Simulation summary

We ran HSE06 (partly with r²SCAN force constants) + T-matrix and Boltzmann transport on an Ag-on-Ge substitution (AgGe) in zinc-blende Ge0.5Si0.5 (ordered model, charge -1, no free-carrier scattering, 1e20 defects/cm³) (remark: the same calculation in r2SCAN missed its lab check on dopants that give free carriers; rough, as its electronic state depends on the k-points; the real, disordered material conducts heat much less well; the force constants are rough) and found that its reduction of the lattice thermal conductivity at 300 K is 77 % and its added thermal resistivity at 300 K is 25 m K/kW.

We ran PBEsol (partly with r²SCAN force constants) + T-matrix and Boltzmann transport on a Ga-on-Zn substitution (GaZn) in zinc selenide (charge +1, no free-carrier scattering, 1e20 defects/cm³) (remark: the same calculation in r2SCAN missed its lab check on dopants that give free carriers; the defect's scattering is probably a little low) and found that its reduction of the lattice thermal conductivity at 300 K is 5.0 % and its added thermal resistivity at 300 K is 2.9 m K/kW.

We ran PBEsol (partly with r²SCAN force constants) + T-matrix and Boltzmann transport on Pb on In's site in bixbyite In2O3 (Ia-3) (C2-symmetric In site, charge +1, no free-carrier scattering, 1e20 defects/cm³) (remark: the same calculation in r2SCAN missed its lab check on dopants that give free carriers; the defect's scattering is probably a little low) and found that its reduction of the lattice thermal conductivity at 300 K is 8.0 % and its added thermal resistivity at 300 K is 6.8 m K/kW.

We ran HSE06 (partly with r²SCAN force constants) + T-matrix and Boltzmann transport on Mn on Sn's site in rutile SnO2 (P42/mnm) (neutral, 3 unpaired electrons, 1e20 defects/cm³, averaged over directions) (remark: the same calculation in r2SCAN missed its lab check; leaves out scattering by the defect's spin or reorientation) and found that its reduction of the lattice thermal conductivity at 300 K is 13 % and its added thermal resistivity at 300 K is 3.2 m K/kW.